DFT results

Bi$_3$Se$_3$O [#176], substitutional H impurity at the O site, site fraction 1/4 | GGA-PBEsol | substitutional energy 3.18 eV
MnAuSe$_4$ [#10], substitutional Cd impurity at the Mn site, dopant: Cd, 25% | MS0 | electronic DOS in a window of about ±0.4 eV centered on the Fermi energy 0.268 states/eV per atom | spin polarization near the Fermi level -34.74 % | net spin magnetisation per cell 6.984 Bohr magnetons | highest spin moment of any atom 2.791 Bohr magnetons
HfZrCS [#187], neutral interstitial C, 32 atoms per supercell | r²SCAN | electronic DOS in a window of about ±0.4 eV centered on the Fermi energy 0.245 states/eV per atom
Ga$_2$NP [#26], (110)-oriented surface, 12.1 Å thick | r²SCAN | electron affinity 4.00 eV
WMoAl$_2$ [#99] | DFT-LDA (remark: doubtful: it includes the strain energy of another functional's geometry) | ΔE$_f$ -0.17 eV/atom
Tl$_2$ZrBr$_6$ [#12] | HSE | cell parameter a 13.18 Å | unit cell dimension b 7.594 Å | lattice parameter c 7.807 Å | mass density 5.089 g/cm^3 | average distance from each atom to its closest neighbor 2.806 Å | cell angle beta (conventional cell) 125.1 °
YV$_6$Sn$_6$ [#191], substitutional In impurity at the Sn site (6-fold site), dopant: In, 5.56% | OFR2 | electronic DOS in a window of about ±0.4 eV centered on the Fermi energy 0.640 states/eV per atom
Li$_3$Hg$_2$In$_3$S$_8$ [#81] | vdW-DF2 | cell volume per atom 25.5 Å3/atom